{"compound": "strontium zirconium vanadium oxide (Sr₂ZrVO₆)", "space_group": "No. 123", "system": "+4.5% biaxial strain in the (001) plane", "method": "GGA-PBE", "atomic volume [A^3/atom]": 14}
{"compound": "Sn3Si7C2", "space_group": "P3m1", "system": "at 4 GPa", "method": "GGA-PBE", "atomic volume [A^3/atom]": 21}